{"compound": "RuFe2Pt", "space_group": "P4/mmm", "method": "SCAN", "remark": "not the ground state", "magnetic moment per atom [μB/atom]": 1.95}
{"compound": "TiZn2", "space_group": "P63/mmc", "system": "-1.5% uniaxial strain along [11-20]", "method": "DFT-PBE", "magnetic moment per atom [μB/atom]": 0.41}
{"compound": "Ca₂HfRuO₆", "space_group": "#12", "method": "vdW-DF2", "magnetic moment per atom [μB/atom]": 0.20}
{"compound": "GdAgTi2O6", "space_group": "Pmc21", "method": "PBE+U", "magnetic moment per atom [μB/atom]": 0.70}
{"compound": "ZrMn₂", "space_group": "#227", "system": "in the unit cell of ZrV₂", "method": "AM05", "magnetic moment per atom [μB/atom]": 0.71}
{"compound": "PtCo₂Ni", "space_group": "#156", "system": "-2.4% [1-100] uniaxial strain, lateral dimensions fixed", "method": "DFT-PBE", "magnetic moment per atom [μB/atom]": 1.09}
{"compound": "MoFe₂B₄", "space_group": "#71", "system": "+2.25% (100) biaxial strain, out-of-plane dimension fixed", "method": "DFT (LDA)", "magnetic moment per atom [μB/atom]": 0.20}
{"compound": "Li₃Cd₂VO₆", "space_group": "#12", "method": "DFT (r2SCAN)", "magnetic moment per atom [μB/atom]": 0.00}